Co [Fm-3m], solute Al on the (111) surface, unreconstructed, with the B step (close-packed, with a triangular microfacet), on the vicinal (332) surface with terraces 11.3 Å wide, one Al per 7.3 Å of step, with Al in place of a top-layer Co atom in the terrace's middle / PBEsol / magnetic moment of Al 0.1 μB